Task: estimate the r²SCAN result for Mg at the Σ5 symmetric tilt grain boundary on the (310) plane with [001] tilt axis in fcc Cu (0.81 nm² per solute atom) (remark: this method missed its lab check).
Answer: ΔE_seg for the most stable segregation site, bulk Cu substitutional reference (negative = attractive) -0.93 eV

Q: What does RPBE give for pseudomorphic Pb on clean ZrN(100) (remark: the same calculation in r2SCAN+rVV10 missed its lab check on wetting; the program warned about an electronic state)?
A: The energy per atom to add ML 3, referenced to strain-free bulk metal is 0.09 eV.